Computed values

## orthorhombic Ag2 Ge1 S2 Te1 [Imm2, #44]
HSE06 hybrid DFT results
volume: 25.6 Å³/atom

## orthorhombic Ge1 Mo1 Si1 [Cmmm, #65]
r2SCAN meta-GGA results
volume: 14.2 Å³/atom

## Co4PdPt3 [Cm]
PET-OMat-S (machine-learned potential) results
volume: 13.4 Å³/atom

## Zr4SiC2 [Cmcm]
DFT (PBEsol) results
volume: 15.7 Å³/atom